Computed values

Formula	Symmetry	System	Method	Result
RbNaZnO2	C2/c	-	vdW-DF3-opt1	computed bandgap energy 1.88 eV
Ag2HgSnTe4	I-42m	-	DFT (PBEsol)	lowest Γ-point phonon frequency excluding acoustic modes (imaginary reported as negative) 24.26 cm⁻¹
2H delafossite AlAuO2	-	-	r2SCAN meta-GGA	mean atomic volume 11.1 Å3/atom
C3In2N6	C2/m	uniaxial [100] strain of +1.5%	r²SCAN+D4	mean atomic volume 11.5 Å3/atom